Computed values

DFT-PBEsol gives Ba7Bi3S2 in I4/mmm a computed energy gap of 0.00 eV.
hybrid DFT (HSE06) predicts that LaYSi2O7 in C2/c (C2-type order, 33% pairs of dissimilar atoms) has a computed energy gap of 6.39 eV.
DFT (r2SCAN) predicts that RuCoO3 in R-3 (remark: doubtful) has a computed energy gap of 0.00 eV.
DFT-PBEsol predicts that LaMnSb2 in P4/nmm has a computed energy gap of 0.00 eV.